polar orthorhombic (Pca21) Hf0.5Zr0.5O2 with Ti on 6.25% of the cation sites, clamped to the polar phase's (111) plane at -3% biaxial strain, in its own lowest orientation, one quasi-random Hf15Zr15Ti2O64 cell / r²SCAN+rVV10 / Q_Bader(Ti), mean 2.35 e / Q_Bader(Hf), mean 2.72 e / Q_Bader(Zr), mean 2.68 e / Q_Bader(O), mean -1.34 e